A C-for-N substitution (C_N) (site 1 of 6) in trigonal Nb₃TiHf₂N₆ (P3m1, trigonal) (1 in 24) was studied in r2SCAN meta-GGA, where its substitution energy equals 1.4 eV.